According to HSE06 configuration-coordinate curves, 30-nm-thick Ba-doped Ga24In12N36 has a barrier to electron capture of 0.109 eV.